1. 2H-silicon carbide: GGA-PBE (remark: doubtful: it includes the strain energy of another functional's geometry) E_form -0.27 eV per atom; vs measured: SiC (phase not stated): formation enthalpy = -65.3 kJ/mol (298 K, marked uncertain)
2. SnSi5C6 (P3m1): PET-OMat-S (machine-learned potential) elastic tensor component C44 134.7 GPa